Computed values

(110) cubic NbCoGe surface in F-43m, 18.0 Å film; r²SCAN+rVV10; conduction band minimum below the vacuum level 4.25 eV
YZnPS, 2D form; PBEsol; conduction band minimum below the vacuum level 5.14 eV
(10-10) hexagonal AuRhO2 surface in P63/mmc, 8.0 Å film; r²SCAN+D3(BJ); conduction band minimum below the vacuum level 4.81 eV
(100) tetragonal KLiS surface in P4/nmm, 12.8 Å film; r2SCAN; conduction band minimum below the vacuum level 1.17 eV
RbBiF6 in R-3, (11-20) surface, 15.7 Å film; HSE06; conduction band minimum below the vacuum level 6.12 eV
(110) cubic LaNiBi surface in F-43m, 11.7 Å film; PBEsol; conduction band minimum below the vacuum level 3.39 eV
(110) orthorhombic RbAlS2 surface in Ama2, 10.5 Å film; PBEsol; conduction band minimum below the vacuum level 2.86 eV
Ba2N2F in C2/c, (010) surface, 8.2 Å film; PBEsol; conduction band minimum below the vacuum level 1.23 eV
RbIn4I5, (100) slab, about 11 Å thick ({310} on the underlying cubic axes), with Au for the outermost In; HSE06; conduction band minimum below the vacuum level 3.02 eV
SiP, germanium on the silicon site (GeSi) in a sheet, 1 in 32; HSE06; conduction band minimum below the vacuum level 4.33 eV
(100) tetragonal Rb2N3I surface in P4/mbm, 15.5 Å film; HISS; conduction band minimum below the vacuum level 1.05 eV
(001) orthorhombic LaCoO3 surface in Pnma, 5.4 Å film; HISS (remark: doubtful: this k-mesh is coarse for a metal); conduction band minimum below the vacuum level 3.62 eV
(100) orthorhombic Cd4ZnSTe4 surface in Imm2, 6.7 Å film; HSE06 (remark: doubtful: the cells may differ in a second way, such as a distortion that only some of them made, so their differences needn't come from the stated change); conduction band minimum below the vacuum level 3.55 eV
(001) CaGeO3 perovskite surface in Pnma, 7.9 Å film; vdW-DF; conduction band minimum below the vacuum level 4.48 eV
Cu2CrS4, gold on the copper site (AuCu) in a sheet, 1 in 8; PBEsol; conduction band minimum below the vacuum level 5.05 eV
powellite (CaMoO4), (001)-oriented surface, 8.5 Å film; HSE06@PBE; conduction band minimum below the vacuum level 3.34 eV
Mg2GeSiN4 in Pmn21, (110) surface, 8.4 Å film; HISS; conduction band minimum below the vacuum level 1.92 eV
Al2BAs3 in Imm2, (010) surface, 22.8 Å film; PBEsol; conduction band minimum below the vacuum level 4.12 eV
(100) monoclinic Ba2Cu2Cd2S5 surface in C2/m, 13.2 Å film; optB88-vdW; conduction band minimum below the vacuum level 2.89 eV
(010) monoclinic SrTeO4 surface in P2/c, 12.1 Å film; r2SCAN; conduction band minimum below the vacuum level 3.18 eV
InSeO3F in P21/m, (010) surface, 10.2 Å film; TM; conduction band minimum below the vacuum level 4.07 eV
(100) tetragonal Mg3MnO4 surface in I4/mmm, 8.5 Å film; HSE12 (remark: not the ground state; doubtful: this k-mesh is coarse for a metal); conduction band minimum below the vacuum level 1.38 eV
rhombohedral PtPd2Te3Se3 in R3, 2D form, 1 layer; rVV10 (remark: doubtful); conduction band minimum below the vacuum level 4.34 eV
roterbärite (CuPdBiSe3), (010)-oriented surface, 11.9 Å film; EV93; conduction band minimum below the vacuum level 4.36 eV
CuF3, 2D form; r2SCAN; conduction band minimum below the vacuum level 8.41 eV
Fe2PVO7, (010) slab, about 8 Å thick ({11-20} on the underlying hexagonal axes); HISS (remark: doubtful: this k-mesh is coarse for a metal); conduction band minimum below the vacuum level 3.97 eV
(010) monoclinic Sr2LuNbO6 surface in P21/c, 11.6 Å film; r²SCAN+D3(BJ); conduction band minimum below the vacuum level 2.47 eV
monoclinic NiC4N2H8O4 in C2/m, 2D form, 1 layer; r2SCAN; conduction band minimum below the vacuum level 2.74 eV
orthorhombic VOBr2 in Immm, 2D form, 1 layer; r²SCAN+D3(BJ); conduction band minimum below the vacuum level 6.42 eV
(11-20) hexagonal CaAuP surface in P63/mmc, 6.3 Å film; AM05; conduction band minimum below the vacuum level 3.78 eV
(11-20) trigonal MgCd2Se2Te surface in P3m1, 6.6 Å film; r2SCAN; conduction band minimum below the vacuum level 3.63 eV
(10-10) rhombohedral IrAlF6 surface in R-3, 4.3 Å film; HISS; conduction band minimum below the vacuum level 5.26 eV